DFT results

NF3 adsorbed on hydroxylated anatase TiO2(001), with 4.7 terminal OH per nm², coverage 0.78 per nm², intact
functional: r2SCAN+rVV10
remark: the real surface's reconstruction is left out; at best metastable, as a reacted form is lower in r2SCAN+rVV10
shortest nonbonded F···Ti distance between adsorbate F and surface Ti: 3.43 Å
largest Δd(F-N) on adsorption: 0.020 Å